Computed values

According to HSE06, substitutional Mg on the Al site next to substitutional Mg on the Al site in wurtzite aluminum nitride (q = +1, S = 3/2, approximately C1 symmetry) has a net spin on all the Al atoms of -0.02 electrons, a net spin on all the Mg atoms of 0.09 electrons and a net spin on all the N atoms of 2.94 electrons.

At the r2SCAN on HSE06 geometries level, C on Al's site next to Ca on Al's site in α-Al2O3 [R-3c] (charge -1, spin 1/2, about C1 symmetry) shows a net spin on all the Al atoms of 0.03 electrons, a net spin on all the C atoms of 0.70 electrons, a net spin on all the Ca atoms of 0.00 electrons and a net spin on all the O atoms of 0.26 electrons.

According to DD-PBE0 on HSE06 geometries, substitutional Al on the Si site next to substitutional Al on the Si site in 4H-silicon carbide (4H polytype, -1 charge state, spin-1/2, Si_h and Si_h sites, roughly Cs symmetry) has a net spin on all the Al atoms of 0.06 electrons, a net spin on all the C atoms of 0.92 electrons and a net spin on all the Si atoms of 0.02 electrons.

According to HSE06, Al on Y's site next to a vacancy of O in cubic Y2O3 [Ia-3] (charge -1, spin 1/2, on the Y site with 6 O at a mean 2.28 Å, about C1 symmetry) has a net spin on all the Al atoms of 0.11 electrons, a net spin on all the O atoms of 0.27 electrons and a net spin on all the Y atoms of 0.62 electrons.

According to PBEsol on HSE06 geometries, substitutional Al on the Hf site next to substitutional Ti on the Hf site in ordered Hf₀.₅Zr₀.₅O₂ [Pc, no. 7] (polar orthorhombic phase, alternating Hf/Zr (001) layers, charge state -2, S = 1/2, approximately C1 symmetry) has a net spin on all the Al atoms of 0.00 electrons, a net spin on all the Hf atoms of 0.02 electrons, a net spin on all the O atoms of 0.11 electrons, a net spin on all the Ti atoms of 0.80 electrons and a net spin on all the Zr atoms of 0.07 electrons.